First-principles data

CuAu-I ordered In0.5Ga0.5As (space group P-4m2) was studied in r2SCAN, where its ρ_calc equals 5.44 g/cc, its energy relative to competing phases equals 24 meV/atom and its cohesive energy equals 3.14 eV per atom.
Within r2SCAN, the (114) facet of tetragonal ScPt5Al2 intermetallic (space group I4/mmm) is found to have a surface energy per unit area of 1.67 J/m^2.
orthorhombic zirconium manganese silicide Zr3Mn4Si4 (space group Immm) was studied in r2SCAN, where its magnetization M equals 0.00 Bohr magnetons per atom.
orthorhombic titanium copper oxide Ti4CuO2 (space group Cmcm) was studied in isotropic Eliashberg theory in r2SCAN, where its Tc obtained from the isotropic Eliashberg equations with the r²SCAN functional equals 3.5 K.
a (11-1)-oriented monoclinic cesium gold chloride CsAuCl4 surface (space group C2/c) was studied in r2SCAN+rVV10, where its surface energy per unit area equals 0.24 J/m^2.
Within HSE06, orthorhombic BiPS4 (space group Ibca) is found to have a theoretical smallest direct gap of 2.29 eV.
The (001) surface of In6S7 (space group P21/m) was studied in r2SCAN+rVV10, where its surface energy per unit area equals 0.39 J/m^2.
VCoP (space group Pnma) was studied in r2SCAN, where its maximum local magnetic moment equals 1.23 μ_B, its magnetic polarization J equals 0.00 T, its abs(P(EF)) equals 0.00 % and its energy advantage of parallel spin alignment over the best alternative arrangement equals -33 meV per magnetic atom.